{"formula": "amorphous InGaZnO4", "case": "O atom (bonded to 1 In and 2 Ga at 1.82 to 2.09 Å), defect-free, quenched sample 2", "xc": "r2SCAN", "remark": "such values missed their lab check; a learned potential made the glass", "quadrupole coupling C_Q of ¹⁷O [MHz]": 4.93, "field-gradient asymmetry η": 0.38}